Calculated properties

- Rh3Pd [P4/mmm], Ir substituting for Rh (next to 12 Rh), 1 in 24: LDA (remark: doubtful: it includes the strain energy of another functional's geometry) substitution energy -0.19 eV
- TiMoC<sub>2</sub> [R-3m, #166], Nb substitutional on Mo, 1 of 7 replaced: PBEsol substitution energy -1.10 eV
- LaAt<sub>3</sub>, Br substitutional on At (2-fold site) in a sheet, 1 of 24 replaced: PBEsol substitution energy -0.91 eV
- LiNbO3-type MgTiO<sub>3</sub> [R3c, #161], Ge substitutional on Ti, 1 of 8 replaced: PBEsol substitution energy 4.35 eV
- fergusonite LaNbO<sub>4</sub>, Ru substitutional on Nb, 1 of 4 replaced: r2SCAN substitution energy 7.83 eV
- Ag<sub>2</sub>ZnI<sub>4</sub> [Pmn2<sub>1</sub>, #31], Fe substitutional on Zn, 1 of 4 replaced: PBEsol substitution energy 1.70 eV
- Sc4NS [C2/m], B substituting for N, 1 in 6: HSE06 substitution energy 2.77 eV
- Sc<sub>5</sub>Si<sub>3</sub> [P6<sub>3</sub>/mcm, #193], Ti substitutional on Sc (8-fold site), 1 of 30 replaced: MS1 (remark: doubtful: it includes the strain energy of another functional's geometry) substitution energy 0.36 eV
- InGa5AlAs7 [Cm], Se substituting for As (site 7 of 7), 1 in 21: TM (remark: doubtful: it includes the strain energy of another functional's geometry) substitution energy 0.56 eV
- SrCa<sub>5</sub>Se<sub>6</sub> [C2/m, #12], As substitutional on Se (site 1 of 2), 1 of 18 replaced: r2SCAN substitution energy 3.14 eV
- V<sub>2</sub>GaC MAX phase, Ir substitutional on Ga, 1 of 8 replaced: r2SCAN substitution energy 0.37 eV
- Co₁₂Mo₂WTi [P6̄m2], lead-for-molybdenum substitution (Pb_Mo), sublattice concentration 1/6: PET-MAD-S 1.6 (machine-learned potential) substitution energy 2.39 eV
- Au<sub>2</sub>Cu [I4/mmm, #139], Hg substitutional on Au, 1 of 18 replaced: r2SCAN (remark: doubtful) substitution energy 0.30 eV
- A15 Nb<sub>3</sub>Al [Pm-3n, #223], As substitutional on Nb, 1 of 24 replaced: SOGGA (remark: doubtful: it includes the strain energy of another functional's geometry) substitution energy -0.70 eV
- Ba4CaInAl5 [P-6m2], Hg substituting for Al (4-fold site), 1 in 20: BEEF-vdW substitution energy 0.30 eV
- Ba2FeNbO6 [Fm-3m], Cl substituting for O, 1 in 24: r2SCAN (remark: not the ground state; doubtful: the run may have ended in a false, metastable or unconverged electronic or spin state) substitution energy 2.66 eV
- Nb<sub>3</sub>Al<sub>5</sub> [P4/mmm, #123], Ga substitutional on Al (next to 6 Al and 6 Nb), 1 of 20 replaced: r2SCAN substitution energy 0.15 eV
- Ca<sub>2</sub>Zn<sub>4</sub>AlGe<sub>3</sub> [P-4m2, #115], Ni substitutional on Zn (site 3 of 3), 1 of 16 replaced: MACE-MPA-0 (machine-learned potential) substitution energy -0.81 eV
- SrBi<sub>2</sub>O<sub>6</sub> [P-31m, #162], vanadium substitutional on Bi, 1 of 6 replaced: HSE06 substitution energy -4.99 eV
- rock-salt YN [Fm-3m], Ce substituting for Y, 1 in 16: HSE06 (remark: doubtful: it includes the strain energy of another functional's geometry) substitution energy 0.24 eV
- α-quartz SiO<sub>2</sub> [P3<sub>2</sub>21, #154], Cd substitutional on Si, 1 of 18 replaced: BEEF-vdW substitution energy 10.54 eV
- MoSi2-type Ti<sub>2</sub>Pd, Re substitutional on Ti, 1 of 18 replaced: r2SCAN substitution energy 0.96 eV
- CsRb<sub>2</sub>YI<sub>6</sub> [R3, #146], Br substitutional on I (site 1 of 2), 1 of 18 replaced: HSE06 substitution energy -0.58 eV
- TaTi<sub>3</sub>Si<sub>2</sub>Ge<sub>2</sub> [Pmm2, #25], Mo substitutional on Ta, 1 of 4 replaced: PET-OMAD-S (machine-learned potential) substitution energy 0.34 eV